Calculated properties

Crystal, Space group, Case, Method, Remark, Result
the gas-phase dissociative ionization e⁻ + Al(NEt2)3 → Al(NEt2)2 + NEt2⁺ (rearranged) + 2 e⁻, -, -, B2GP-PLYP-D3(BJ)//ωB97X-D3(BJ), not checked against measurements, thermochemical onset at 0 K 9.04 eV
gas-phase negative ion formation via e⁻ + MoF4Cl → MoF4⁻ + Cl, -, -, r2SCAN-D4//ωB97X-D3(BJ), not checked against measurements, thermochemical onset at 0 K 0.78 eV
amorphous phase of In-Ga-Zn-O with 2:1:1 cation stoichiometry, -, "O atom (bonded to 2 In and 1 Zn at 1.88 to 2.19 Å), pristine, quenched model 4", r2SCAN with semicore states, such values missed their lab check; a learned potential made the glass, ¹⁷O quadrupolar coupling constant C_Q 4.81 MHz
dmap adsorbed on Al-terminated θ-CuAl2(001) precovered with 2.7 dmap per nm², -, "1.83 nm² cell, dmap: 1-dimethylamino-2-propoxide", rev-vdW-DF2, "the surface itself rearranges; the layer rearranges into a higher form than its reference, and a lower one may exist; the search may have missed a lower arrangement of the layer", net Bader charge of the adsorbate -0.88 e; change in surface work function after adsorption -0.08 eV; highest adsorbate normal-mode frequency (harmonic approximation) 3049 cm^-1
gas-phase dissociation CF3CH=CHF⁺ → CHFCHCF2⁺ + F, -, "parent molecule: (E)-1,3,3,3-tetrafluoropropene", ωB97M-V//ωB97X-D3(BJ), not checked against measurements, dissociation energy at 0 K 1.80 eV
anatase cell of 8 TiO2 units in which aluminum replaces 2 of the titanium atoms and 1 oxygen atom is missing, -, "most stable arrangement identified, cell fully relaxed at 0 GPa", HSE06 on r2SCAN+rVV10 geometries, the same calculation in r2SCAN+rVV10 missed its lab check; a lower form of the rutile cell exists; the anatase cell is partly reconstructed; a lower form of the anatase cell exists; these methods wrongly put other TiO2 phases below rutile, energy with the rutile phase taken as zero -65.4 meV per formula unit
gaseous ZnH(NH2), -, -, PBE0-D3(BJ), -, "Zn-H bond distance, center to ligand 1.504 Å; Zn-N bond distance, center to ligand 1.805 Å; IAO atomic charge at the Zn centre 1.17 e; q(Zn) of the central atom from Bader analysis 0.88 e"
gas-phase reaction GeMe3Et → GeHMe3 + C2H4, -, -, PBE0-D3(BJ), not checked against measurements, "single-step barrier height in enthalpy at 298 K 385.4 kJ mol⁻¹; single-step entropy of activation, ΔS‡, at 298 K and 1 bar -7 J/(mol K)"
amorphous SiO2 with 4.1 OH per nm², -, "tricarbonyl(trimethylenemethane)ruthenium adsorbed on a full inhibitor layer of (dimethylamino)trimethylsilane (bound by SiMe3(NMe2) + H* → SiC3H9* + C2H7N; 2.8 per nm²), 1.45 nm² cell", ωB97M-V//r2SCAN+rVV10, not checked against measurements; one patch of a glass that a learned potential made; the slab has a lower form, non-dissociative adsorption energy (negative if bound) -0.59 eV
w-LiI with a 180° domain wall on (10-10), -, IDB* wall with zigzag geometry, HSE06 on r2SCAN+rVV10 geometries, not checked against measurements, "domain wall formation energy per unit area 21.1 mJ/m²; DW migration barrier (whole wall, one step) 52.9 mJ/m²"
amorphous phase of In-Ga-Zn-O with 2:2:1 cation stoichiometry, -, "O atom (bonded to 1 In, 1 Ga and 1 Zn at 1.85 to 2.05 Å), pristine, quenched model 6", HSE06 on r2SCAN geometries, such values missed their lab check; a learned potential made the glass, ¹⁷O quadrupolar coupling constant C_Q 5.38 MHz
am-InGaZnO4, -, "O atom (bonded to 2 Ga and 1 Zn; 3.65 Å from the defect) at an O vacancy (charge 0; the missing O was bonded to 1 In and 2 Zn; nearest metals Zn at 1.9 Å, In at 1.9 Å, Zn at 2.3 Å, Ga at 2.8 Å and Ga at 3.0 Å)", r2SCAN, not checked against measurements; a learned potential made the glass; with the core hole its sign may differ, initial-state O 1s core-level shift (CLS) from the mean O binding energy in the defect-free film 0.16 eV; change in the atom's initial-state O 1s binding energy on introducing the defect 0.04 eV
O vacancy with 2 added H atoms near the amorphous SiO2/amorphous InGaZnO4 interface, -, "depth in a-SiO2 = 5.6 Å, relative to interface 1", r2SCAN, one site in one model; the passivant doesn't stay bonded at the defect; this method missed its lab check, "r(O-H) at charge +4 1.031 Å; O-H stretch harmonic vibrational frequency in the +4 charge state 2514 cm^-1; anharmonic oxygen-hydrogen stretching wavenumber, charge +4 1908 cm^-1; harmonic O-D stretch wavenumber at charge state +4 1830 cm^-1; anharmonic O-D stretching frequency, charge state +4 1515 cm^-1"
reaction Mo(N(CH3)2)2(NH3)* → Mo(N(CH3)2)2* + NH3* on Mo/N-terminated β-Mo2N(001), -, -, harmonic transition-state theory on r2SCAN+rVV10//rev-vdW-DF2, the same calculation in rev-vdW-DF2 missed its lab check on barriers; the program warned about an electronic state, "log10 of the reverse rate constant in s⁻¹ at 300 °C, per site at unit coverages 3.3"
bixbyite In2O3, Ia-3, "N on O's site next to N on O's site, charge +1, spin 1/2, about C2 symmetry", HSE06, -, N↑ − N↓ summed over all In atoms 0.03 electrons; N↑ − N↓ summed over all N atoms 0.88 electrons; N↑ − N↓ summed over all O atoms 0.09 electrons
hydrogen interstitial near the heterointerface of an amorphous HfO2 film on amorphous SiO2, -, "2.3 Å from interface 2 in a-SiO2, bonded to 1 O for q = +1 and to 1 Si for q = -1", r2SCAN, "one site in one model; a metastable level in HSE06; includes a wider rearrangement of the stack; the H stays a proton, with its electrons on the stack's own atoms; its depth differs with its charge; the same calculation in HSE06 missed its lab check", thermodynamic transition level ε(+1/0) relative to the valence band maximum of amorphous HfO2 4.30 eV
short-circuited CoSi2(001)/Hf0.5Zr0.5O2(001)/CoSi2(001) capacitor with a ferroelectric Pca2_1 film and Si-terminated electrodes, -, "8 cation planes thick, ordered alloy, fluorite-type CoSi2 strained to fit the film, abrupt single-domain model, polarization counted from cubic fluorite, with 1 O removed for each outermost cation at its top interface, polarized away from the top interface, at the interface that the polarization points away from", r2SCAN+rVV10, not checked against measurements; the electrode is strained by up to 5.1%, interfacial separation (outermost film cations to first electrode plane) 2.32 Å; out-of-plane buckling of the electrode's atomic layer adjacent to the film 0.09 Å; σ_Bader (electrode half next to the interface) -4.83 e/nm²
LaAlO3 in non-crystalline form, -, "reaction La-O + NH3 → La-NH2 + H-O of one molecule with one La-O bond, at one 2.79 Å bond picked for a low transition state, with the attacked La bonded to 6 O, and the leaving O to 4 La at angles of 87°, 127° and 130° to the bond, before the molecule comes", r2SCAN+rVV10, a learned potential made the glass, partial charge of the attacked lanthanum from Bader analysis 2.12 e; q_Bader(leaving O) -1.36 e
tetragonal (P4mm) BaTiO3(001) sandwiched between short-circuited Ag(001) electrodes, -, "16-cation-layer film, bottom/top termination TiO2/BaO, fcc-Ag strained to the film lattice, abrupt monodomain model, upward polarization obtained by spontaneous switching of the downward state", RPBE on r2SCAN+rVV10 geometries, "not checked against measurements; carriers spilled into the film in r2SCAN+rVV10, so barriers and fields reflect a pinned band edge, not the interface", "through-thickness electric field in the film (positive along P, negative against it) 0.1 MV/cm"
gas-phase reaction Zn(C2H5)Br → ZnHBr + C2H4, -, -, r2SCAN+rVV10//PBE0-D3(BJ), not checked against measurements, ΔH_rxn at 298 K 115.4 kJ mol⁻¹
diamond cubic elemental silicon, -, "nearest-neighbor Se_Si–Se_Si pair, N↑ − N↓ equivalent to 1 μB at q = +1 and 0 μB at q = 0", HISS, depends on the cell's size, ΔQ in the one-dimensional configuration coordinate diagram (+1/0) 0.44 amu^½ Å; largest single-atom relaxation between charge states +1 and 0 0.02 Å
"freestanding Hf0.5Zr0.5O2 membrane with (112) faces and 8 cation layers, derived from the tetragonal P42/nmc polymorph", -, "indices defined for lattice constants 3.6, 3.6, 5.2 Å, hafnium and zirconium occupying alternate planes, double-sided adsorption with 1 H2O per side in a 37 Å² cell", r2SCAN on r2SCAN+rVV10 geometries, not checked against measurements, "bulk energy difference ΔE, parent phase minus monoclinic (P21/c) phase 114.1 meV per cation"
m-hafnium(IV) oxide, -, "point defect Cu_i, charge +2, spin 1/2, about Ci symmetry, nucleus: Hf with 7 O at 2.03 to 2.25 Å, 3.78 Å from the atom with the most spin, mean of 2 alike", DD-PBE0 on HSE06 geometries, hardly checked against measurements for such a metal; the isotropic part lacks core polarization, ¹⁷⁷Hf isotropic hyperfine parameter a_iso 1.65 MHz; axial part (A∥ − A_iso)/2 of the ¹⁷⁷Hf hyperfine tensor 0.63 MHz
perovskite SrZrO3 with 4 Sr replaced by Ca in a supercell of 8 formula units, -, "single SQS, zero stress, space group Pm, pseudocubic axes a ≤ b ≤ c", PBEsol on r2SCAN+rVV10 geometries, not checked against measurements, average Born effective charge of Sr along the a axis 2.41 e; mean Born charge of strontium in the b direction 2.54 e; mean cc component of the Born effective charge tensor of Sr 2.42 e; average Born effective charge of Ca along the a axis 2.40 e; mean Born charge of calcium in the b direction 2.38 e; mean cc component of the Born effective charge tensor of Ca 2.58 e
Cu2O(100) with 5.6 bridging OH/nm² (model of native copper oxide), -, "reaction O-H* + MoCp2H2 → O-MoH2(C5H5)* + CpH (with that O pulled off the surface; MoCp2H2 = bis(cyclopentadienyl)dihydridomolybdenum), cell footprint 1.43 nm², gas pressure set to 10 Pa", transition-state theory on HSE06-D3(BJ)//r2SCAN+rVV10, r2SCAN+rVV10 missed its lab check on sticking probabilities; its electronic state is in doubt; other bonds change too; with estimated vibrations, "log10 of net reaction events per site per second at 150 °C, disregarding competing reactions -14.2; log10 of net reaction events per site per second at 250 °C, disregarding competing reactions -11.5; log10 of net reaction events per site per second at 350 °C, disregarding competing reactions -9.8; log10 of net reaction events per site per second at 450 °C, disregarding competing reactions -8.6"
Ga in place of one Co atom 0.9 Å below the Co/Si-terminated CoSi(100) surface, -, Ga relaxes off the site, r2SCAN+rVV10 on rescaled rev-vdW-DF2 geometries, the same calculation in rev-vdW-DF2 missed its lab check on pure metals; the slab may have a lower magnetic state, segregation energy relative to the equivalent site 4.3 Å below the surface (negative if this site is favored) -1.88 eV
selenium-doped InAs (F-43m) with a dopant concentration of 5.6×10²⁰ atoms/cm³ (3.12% of the arsenic replaced), -, "neutral dopant in a periodic supercell, lattice parameters fixed at undoped r2SCAN+rVV10 values, -43m site symmetry", r2SCAN, not checked against measurements, average bond length around Se 2.739 Å; displacement of the Se atom from its ideal lattice site 0.00 Å; average first-shell distance around the replaced atom in the undoped lattice 2.634 Å
bcc-Ta ATGB Σ3 (552)/(112) (tilt axis [1-10]), -, -, r2SCAN, may depend on the cell's size, closest Ta-Ta approach 2.59 Å
hexagonal lanthanum sesquioxide, P-3m1, "point defect Mn_La, N↑ − N↓ equivalent to 4 μB at q = 0 and 5 μB at q = -1", r2SCAN, such values missed their lab check, structural relaxation energy of the q = 0 state from the atomic positions of the q = -1 state 1.59 eV
[MoCl4(H2O)2] in aqueous solution, -, "octahedral triplet, two unpaired electrons", ωB97M-V/SMD//B3LYP-D4 with 12 explicit outer waters, -, intrinsic atomic orbital charge summed over the explicit outer waters 0.38 e
gaseous IrMe3, -, name: trimethyliridium, ωB97M-V//ωB97X-D3(BJ), -, positive-ion energy change on relaxing from the neutral's geometry -0.08 eV
monoclinic zirconium(IV) oxide, P21/c, "point defect Cu_Zr, charge -2, spin 1/2, about C1 symmetry, nucleus: O with 1 Cu at 1.91 Å and 2 Zr at 1.99 to 2.11 Å, 1.91 Å from the atom with the most spin", HSE06, -, net p-electron spin within the atom's projector augmented-wave sphere 0.047 electrons